First-principles data

| compound | space group | case | method | remark | formation energy [eV] |
|---|---|---|---|---|---|
| In2CS | R3m, No. 160 | neutral carbon vacancy (VC), 28-atom host supercell, chemical potentials taken from the elemental phases | PBE | - | -0.77 |
| B5N3As2 | R3m, No. 160 | neutral boron on the arsenic site (BAs) (site 2 of 2), 40-atom host supercell, chemical potentials taken from the elemental phases | PBE | doubtful: it includes the strain energy of another functional's geometry | -3.12 |
| HfSSe | P3m1, No. 156 | neutral selenium vacancy (VSe), (0001) biaxial strain ε = +1.5%, 27-atom cell, relative to the pure elements | PET-OMat-S (machine-learned potential) | doubtful: it includes the strain energy of another functional's geometry | 2.77 |
| Ta2O2F3 | C2/c, No. 15 | neutral fluorine vacancy (VF) (site 1 of 2), 28-atom host supercell, chemical potentials taken from the elemental phases | r2SCAN+SOC | doubtful: it includes the strain energy of another functional's geometry | 6.40 |
| ordered Sn0.75Ge0.25O2 | Immm, No. 71 | neutral oxygen vacancy (VO) (site 2 of 3), 24-atom host supercell, chemical potentials taken from the elemental phases | PBE | - | 3.55 |
| GaInSSe | R3m, No. 160 | neutral hydrogen interstitial (H_i), 28-atom host supercell, chemical potentials taken from the elemental phases | MACE-MPA-0+D3(BJ) (machine-learned potential) | - | 0.56 |
| zinc-blende BeSe | F-43m, No. 216 | neutral lithium interstitial (Li_i), 32-atom cell, Be-rich growth conditions | PBEsol+D3 | doubtful: it includes the strain energy of another functional's geometry | 1.29 |
| Ta2Mg4Se9 | P-3c1, No. 165 | neutral magnesium vacancy (VMg) (site 1 of 2), 30-atom host supercell, chemical potentials taken from the elemental phases | SevenNet-l3i5+D3(BJ) (machine-learned potential) | - | 3.05 |